Computed values

Q: What does HSE06 give for tetragonal MgPt2In (P4/mmm)?
A: The elastic constant C13 is 124.1 GPa, the elastic constant C33 is 224.7 GPa, the elastic constant C44 is 74.47 GPa, the Poisson's ratio (Hill) is 0.312, the longitudinal sound speed in the polycrystalline material is 4.240 km/s and the vt (polycrystal) is 2.214 km/s.

Task: estimate the PBEsol result for tetragonal NbCu3 (P4/mmm).
Answer: elastic constant C13 144.3 GPa, elastic constant C33 211.9 GPa, elastic constant C44 106.0 GPa, Poisson's ratio (Hill) 0.340, longitudinal sound speed in the polycrystalline material 5.249 km/s and vt (polycrystal) 2.584 km/s